At the LDA (VWN) level, Nb1 S1 Se1 (R3m) shows a density of states within about 0.2 eV of the Fermi energy of 0.892 states/eV per atom and an average Fermi velocity of 2.314 10⁵ m/s.
According to DFT-PBE, Heusler AlTaRu2 (Fm-3m) has a density of states within about 0.2 eV of the Fermi energy of 0.031 states/eV per atom, a G_VRH of 133.3 GPa, a Young's modulus (Voigt–Reuss–Hill average) of 338.1 GPa, a C11 of 430.2 GPa, a C12 of 149.0 GPa and a C44 of 128.7 GPa.